First-principles data

rhombohedral AlPd4YMg2 (11-20) (R-3m), film 6.8 angstroms in thickness
functional: HSE06
density of states within about 0.2 eV of the Fermi level: 0.350 states/eV per atom

Pd2Si (P-62m)
functional: mBEEF
density of states within about 0.4 eV of the Fermi level: 0.209 states/eV per atom

hexagonal Al3Ni2PdHf3 (10-10) (P-62m), film 12.0 angstroms in thickness
functional: r²SCAN+rVV10
remark: doubtful: it includes the strain energy of another functional's geometry
surface energy: 2.61 J/m2

monoclinic PtNaRbAs2 (C2/c), neutral Na vacancy (V_Na), 30-atom cell, μ_i = μ_i(pure element)
functional: r²SCAN
formation energy: 1.38 eV